{"formula": "gas-phase dissociative electron attachment e⁻ + PhEt → CH2Ph + CH3⁻", "case": "parent molecule: ethylbenzene", "xc": "ωB97M-V//ωB97X-D3(BJ)", "remark": "not checked against measurements", "thermochemical threshold energy at 0 K [eV]": 3.27}